Q: What does HSE06 hybrid DFT give for a La₃RhPt₂Sn₃(101̄0) slab [P6̄2m] (19.7 Å film)?
A: The density of electronic states g(E) within roughly 0.2 eV on either side of the Fermi level is 0.286 states/eV per atom.